DFT results

formula; space group; case; functional; remark; vacancy-induced change in total magnetic moment [μB]
BaNi₂As₂O₈; R3̄, No. 148; neutral missing nickel atom; r2SCAN+U; -; 2
InPt₂Dy; P6₃/mmc, No. 194; neutral missing dysprosium atom; r²SCAN; 4f moments left out; 0.00
thenardite-type Cd₂SiO₄; -; neutral missing cadmium atom; r²SCAN; -; 1.98
Ga₂Cu₃Pd₃; P4̄m2, No. 115; neutral missing gallium atom; r²SCAN; -; 0.00
GaZr₄C₃; P6₃/mmc, No. 194; neutral missing gallium atom; r²SCAN; -; 0.00
BeCu₂SiTe₄; I4̄, No. 82; neutral missing tellurium atom; r²SCAN; -; 0.00
Ir₇Ti; Fm3̄m, No. 225; neutral missing titanium atom; r²SCAN; -; 0.00
Bi₂Si₃O₉; P6₃/m, No. 176; neutral missing oxygen atom; r2SCANh; -; 0.00
La₂PbSe₄; I4̄2d, No. 122; neutral missing lanthanum atom; r2SCAN+rVV10; -; 0.00
AlCd₂AgO₄; I4̄2m, No. 121; neutral missing oxygen atom; r²SCAN; -; 0.00
K₂B₄O₇; P1̄, No. 2; neutral missing boron atom; r²SCAN; -; 1
orthorhombic CdCu₂GeS₄; -; neutral missing sulfur atom; r²SCAN; -; 0.00